[PBE0-D3(BJ)//ωB97X-D3(BJ)] gas-phase ion-pair formation e⁻ + AcOEt → OEt⁻ + CH3CO⁺ + e⁻, parent molecule: ethyl acetate (remark: not checked against measurements): thermochemical threshold energy at 0 K = 9.66 eV
[ωB97M-V//ωB97X-D3(BJ)] gas-phase dissociative ionization e⁻ + Ru(Me-amd)(CO) → Ru(CO)⁺ + Me-amd + 2 e⁻, Me-amd: N,N'-dimethylacetamidinato (remark: not checked against measurements): thermochemical threshold energy at 0 K = 10.82 eV
[r2SCAN-D4//ωB97X-D3(BJ)] gas-phase dissociative ionization e⁻ + GaMe(OH) → Ga(OH)⁺ + CH3 + 2 e⁻ (remark: not checked against measurements): thermochemical threshold energy at 0 K = 10.42 eV
[PBE0-D3(BJ)//ωB97X-D3(BJ)] electron-impact fragmentation of RuH2Cl gas into the cation RuHCl⁺ and the atomic anion H⁻ (remark: not checked against measurements; a species has a lower, rearranged form): thermochemical threshold energy at 0 K = 10.26 eV
[r2SCAN-D4//ωB97X-D3(BJ)] gas-phase dissociative electron attachment e⁻ + Al(vinyl)Cl → Al(vinyl)⁻ + Cl (remark: not checked against measurements): thermochemical threshold energy at 0 K = 3.49 eV
[B2GP-PLYP-D3(BJ)//ωB97X-D3(BJ)] PH + Cl⁻ channel of DEA to gaseous PHCl (remark: not checked against measurements): thermochemical threshold energy at 0 K = -0.27 eV
[B2GP-PLYP-D3(BJ)//ωB97X-D3(BJ)] IrO + Br⁻ channel of DEA to gaseous IrOBr (remark: not checked against measurements; a ground state's spin is unsure): thermochemical threshold energy at 0 K = 0.46 eV
[B2GP-PLYP-D3(BJ)//ωB97X-D3(BJ)] gas-phase dissociative electron attachment e⁻ + SiF3(OtBu) → SiF3 + OtBu⁻ (remark: not checked against measurements): thermochemical threshold energy at 0 K = 3.69 eV
[CCSD(T)//ωB97X-D3(BJ)] gas-phase ion-pair process e⁻ + CH3CHF2 → CHF2⁺ + CH3⁻ + e⁻, parent molecule: 1,1-difluoroethane (remark: not checked against measurements): thermochemical threshold energy at 0 K = 12.73 eV
[ωB97M-V//ωB97X-D3(BJ)] gas-phase dissociative ionization e⁻ + V(O)Me2 → V(O)Me⁺ + CH3 + 2 e⁻ (remark: not checked against measurements): thermochemical threshold energy at 0 K = 10.24 eV
[r2SCAN-D4//ωB97X-D3(BJ)] the gas-phase dissociative electron attachment e⁻ + Sb(OH)2 → Sb(OH) + OH⁻ (remark: not checked against measurements): thermochemical threshold energy at 0 K = 1.72 eV
[B2GP-PLYP-D3(BJ)//ωB97X-D3(BJ)] gas-phase EI fragmentation pathway AlCl(OSiH3) + e⁻ → Al(OSiH3) + Cl⁺ + 2e⁻ (remark: not checked against measurements): thermochemical threshold energy at 0 K = 15.85 eV
[r2SCAN-D4//ωB97X-D3(BJ)] the gas-phase ion-pair formation e⁻ + BH3(PMe3) → BH2(PMe3)⁺ + H⁻ + e⁻ (remark: not checked against measurements): thermochemical threshold energy at 0 K = 9.09 eV
[ωB97M-V//ωB97X-D3(BJ)] electron-induced fragmentation of a free Ir(NO) molecule into a singly charged iridium cation, neutral NO and 2 outgoing electrons (remark: not checked against measurements; unsure, as CCSD(T) disagrees; includes a large, rough spin-orbit shift; a ground state's spin is unsure): thermochemical threshold energy at 0 K = 11.05 eV
[CCSD(T)//ωB97X-D3(BJ)] gas-phase dissociative ionization e⁻ + MoEtCl3 → MoEtCl2 + Cl⁺ + 2 e⁻ (remark: not checked against measurements): thermochemical threshold energy at 0 K = 16.64 eV
[B2GP-PLYP-D3(BJ)//ωB97X-D3(BJ)] gas-phase DEA channel YBr2(NH2) + e⁻ → YBr2⁻ + NH2 (remark: not checked against measurements): thermochemical threshold energy at 0 K = 2.63 eV
[B2GP-PLYP-D3(BJ)//ωB97X-D3(BJ)] the gas-phase dissociative electron attachment e⁻ + BCpCl2 → BCl2 + Cp⁻ (remark: not checked against measurements): thermochemical threshold energy at 0 K = 1.81 eV
[r2SCAN-D4//ωB97X-D3(BJ)] gas-phase dissociative ionization e⁻ + GeCl2(NMe2) → GeCl2⁺ + NMe2 + 2 e⁻ (remark: not checked against measurements): thermochemical threshold energy at 0 K = 11.25 eV
[ωB97M-V//ωB97X-D3(BJ)] TeOF + F⁻ channel of DEA to gaseous TeOF2 (remark: not checked against measurements): thermochemical threshold energy at 0 K = 0.73 eV
[PBE0-D3(BJ)//ωB97X-D3(BJ)] electron-impact fragmentation of TaO2F gas into the cation TaO2⁺ and the atomic anion F⁻ (remark: not checked against measurements): thermochemical threshold energy at 0 K = 11.32 eV
[B2GP-PLYP-D3(BJ)//ωB97X-D3(BJ)] gas-phase dissociative ionization e⁻ + Ti(OiPr) → Ti + OiPr⁺ (rearranged) + 2 e⁻ (remark: not checked against measurements; a ground state's spin is unsure): thermochemical threshold energy at 0 K = 9.53 eV
[r2SCAN-D4//ωB97X-D3(BJ)] electron-impact fragmentation of SnCl3(OSiH3) gas into the cation SnCl2(OSiH3)⁺ and the atomic anion Cl⁻ (remark: not checked against measurements): thermochemical threshold energy at 0 K = 8.46 eV
[PBE0-D3(BJ)//ωB97X-D3(BJ)] GeCl2⁺ formation from gas-phase GeCl2Br (e⁻ + GeCl2Br → GeCl2⁺ + Br + 2e⁻) (remark: not checked against measurements): thermochemical threshold energy at 0 K = 11.54 eV
[PBE0-D3(BJ)//ωB97X-D3(BJ)] gas-phase dissociative ionization e⁻ + CH3C≡CH → CH2C≡CH⁺ + H + 2 e⁻, parent molecule: propyne: thermochemical threshold energy at 0 K = 12.45 eV
[PBE0-D3(BJ)//ωB97X-D3(BJ)] the gas-phase dissociative ionization e⁻ + AsH2(NCO) → AsH2⁺ + NCO + 2 e⁻ (remark: not checked against measurements): thermochemical threshold energy at 0 K = 12.66 eV
[PBE0-D3(BJ)//ωB97X-D3(BJ)] electron-impact fragmentation of SFBr gas into the cation SBr⁺ and the atomic anion F⁻ (remark: not checked against measurements): thermochemical threshold energy at 0 K = 9.44 eV
[r2SCAN-D4//ωB97X-D3(BJ)] gas-phase dissociative electron attachment e⁻ + Si(vinyl)F → Si(vinyl) + F⁻ (remark: not checked against measurements): thermochemical threshold energy at 0 K = 2.82 eV
[B2GP-PLYP-D3(BJ)//ωB97X-D3(BJ)] gas-phase dissociative ionization e⁻ + TeH(NHMe) → TeH⁺ + NHMe + 2 e⁻ (remark: not checked against measurements): thermochemical threshold energy at 0 K = 10.84 eV
[B2GP-PLYP-D3(BJ)//ωB97X-D3(BJ)] gas-phase EI fragmentation pathway SnFI + e⁻ → SnF + I⁺ + 2e⁻ (remark: not checked against measurements): thermochemical threshold energy at 0 K = 13.12 eV
[B2GP-PLYP-D3(BJ)//ωB97X-D3(BJ)] SnCl3⁺ formation from gas-phase SnHCl3 (e⁻ + SnHCl3 → SnCl3⁺ + H + 2e⁻) (remark: not checked against measurements): thermochemical threshold energy at 0 K = 11.52 eV
[r2SCAN-D4//ωB97X-D3(BJ)] neutral loss of OH on electron ionization of gaseous Ga(OH)3 (products: Ga(OH)2⁺ + OH + 2 e⁻) (remark: not checked against measurements): thermochemical threshold energy at 0 K = 12.05 eV
[PBE0-D3(BJ)//ωB97X-D3(BJ)] gas-phase dissociative electron attachment e⁻ + SiF3(dmp) → SiF3⁻ + dmp, dmp: 3-dimethylaminopropyl (remark: not checked against measurements): thermochemical threshold energy at 0 K = 1.93 eV